Simulation summary

HSE06 hybrid DFT run on α-Al2O3 [R-3c], Zr on Al's site next to Zr on Al's site, charge +1, spin 1/2, about D3 symmetry, nucleus: Zr with 6 O at 2.02 to 2.16 Å, part of the defect and with the most spin, mean of 2 alike (remark: not checked against measurements) finished: CQ(⁹¹Zr) = -20.2 MHz, η_EFG = 0.00
HSE06 on r2SCAN geometries run on a-InZnO (In:Zn = 2:1), Zn atom (bonded to 4 O; 3.57 Å from the defect) at an O vacancy holding one H (charge +1; as H on metal; the missing O was bonded to 4 In and 1 Zn; nearest metals Zn at 2.1 Å, In at 2.3 Å, In at 2.3 Å, In at 2.5 Å and In at 2.7 Å) (remark: such values missed their lab check; a learned potential made the glass) finished: ⁶⁷Zn NMR quadrupolar coupling parameter C_Q = -26.7 MHz
r2SCAN ΔSCF on HSE06 geometries run on SiO2 on the polar faces of 4H-SiC, Si atom (bonded to 3 C at 1.87 to 1.90 Å and 1 S at 2.27 Å; bonded to the added S; 0.8 Å into the 4H-SiC from the interface at the Si face (0001) of 4H-SiC) at a Si dangling bond (backed by three C) with added SH (charge 0; 0.8 Å into the amorphous SiO2 from the interface at the Si face (0001) of 4H-SiC) in a stack (remark: atoms' shifts narrowly missed their lab check; one small model of the interface; the frozen core made Si's shifts 12% too large in test molecules) finished: Si 2p chemical shift relative to the same atom in the absence of the defect = 0.94 eV
DD-PBE0 on HSE06 geometries run on monoclinic HfO2 [P21/c], Ca on Hf's site next to F on O's site, charge 0, spin 1/2, on the O site with 3 Hf at a mean 2.08 Å, about C1 symmetry, nucleus: Hf with 7 O at 2.02 to 2.34 Å, 2.04 Å from the atom with the most spin (remark: this charge is never the stable one; the isotropic part lacks core polarization) finished: isotropic hyperfine coupling constant of ¹⁷⁷Hf = -25.8 MHz, ¹⁷⁷Hf anisotropic hyperfine parameter b (A∥ = a + 2b) = -1.06 MHz